{"compound": "SrOsRuO6", "space_group": "P312, #149", "method": "LDA", "polycrystalline transverse sound velocity [km s⁻¹]": 2.424, "θD from the mean sound velocity [K]": 343.5}
{"compound": "MgRuSn2O6", "space_group": "C2/m", "method": "r²SCAN", "remark": "doubtful: it relaxed to a cell whose proportions differ from the given one's by over 8%", "polycrystalline transverse sound velocity [km s⁻¹]": 2.776, "θD from the mean sound velocity [K]": 410.1}
{"compound": "ordered MgZr0.5Ti1.5O5", "space_group": "Cm, #8", "method": "GGA-PBEsol", "polycrystalline transverse sound velocity [km s⁻¹]": 4.190, "θD from the mean sound velocity [K]": 613.0}
{"compound": "MnFeAl", "space_group": "P4/nmm, #129", "method": "GGA-PBEsol", "polycrystalline transverse sound velocity [km s⁻¹]": 4.096, "θD from the mean sound velocity [K]": 601.0}